DFT results

Within r2SCAN+D3(BJ), a neutral Se vacancy defect (VSe) (site 1 of 6) in Pt3TaSe6Te2 [#156] (vs. pure elements, 36 atoms/cell) is found to have a ΔEf of 2.7 eV.
Within HSE06, a (1 0 1)-oriented surface of Sn4SbAs2 [#121] (thickness t = 15.7 Å) is found to have a density of states N(E) averaged over approximately EF ± 0.2 eV of 0.302 states/eV per atom.